Simulation summary

formula, case, functional, remark, quadrupole coupling constant C_Q of ¹¹⁵In [MHz]
reduced-density amorphous InGaZnO₄ (ρ = 5.24 g cm⁻³), "In atom (bonded to 5 O; 3.14 Å from the defect) at an O vacancy holding one H (charge -1; as H on metal; the missing O was bonded to 2 Ga and 1 Zn; nearest metals Ga at 1.4 Å, Ga at 1.4 Å, Zn at 1.9 Å, Ga at 3.8 Å and In at 3.8 Å)", HSE06 on r²SCAN geometries, "such values missed their lab check, which had only other elements; a learned potential made the glass; metals trap two of the electrons, and in HSE06 such forms are almost never as stable as charge +1", 179